First-principles data

Ba2LaCu2VO8 (P4/mmm) / DFT (r2SCAN) / crystallographic density D_x 6.614 g/cm³ / average nearest-neighbor distance 2.088 Å / cell parameter a 3.911 Å / lattice constant c 11.81 Å / average distance from the V site to its 6 nearest neighbors 1.910 Å
Pd4GeSi3 (Pm, No. 6) / DFT (PBE) / formation energy -0.5 eV per atom